## SrMo2O7 [Pa-3]
r²SCAN results
total magnetic moment per atom: 0.00 μB/atom

## AlHfVO6 [C2]
r²SCAN results
total magnetic moment per atom: 0.00 μB/atom

## BiIn3Te6 [P21/m]
r²SCAN results
total magnetic moment per atom: 0.00 μB/atom

## Zr5GaBi [P63/mmc]
r²SCAN results
total magnetic moment per atom: 0.00 μB/atom

## Ba5CuC2O2 [Cmcm]
r²SCAN results
remark: the magnetic order is undecided
total magnetic moment per atom: 0.10 μB/atom

## CaMnO(SeO3) [P212121]
r2SCAN+U results
total magnetic moment per atom: 0.00 μB/atom

## GaNbWO6 [P-1]
r²SCAN results
total magnetic moment per atom: 0.00 μB/atom

## AuCAs [P-1]
r2SCAN+rVV10 results
total magnetic moment per atom: 0.00 μB/atom

## Re3HSe4 [C2/m]
r2SCAN+rVV10 results
total magnetic moment per atom: 0.00 μB/atom

## NaC2O2 [P21/c]
r²SCAN results
total magnetic moment per atom: 0.00 μB/atom

## Fe2Ni2Ir [P42/mnm]
r²SCAN results
total magnetic moment per atom: 1.70 μB/atom

## CoAlSi [P21/m]
r²SCAN results
total magnetic moment per atom: 0.00 μB/atom

## lead molybdate [P-1]
r²SCAN results
total magnetic moment per atom: 0.00 μB/atom

## MoPNSe3 [Pmc21]
r2SCAN+rVV10 results
total magnetic moment per atom: 0.00 μB/atom

## PbTiTeO6 [P-31c]
r2SCANh results
total magnetic moment per atom: 0.00 μB/atom

## CoSc2VN4 [Pmn21]
r²SCAN results
total magnetic moment per atom: 0.00 μB/atom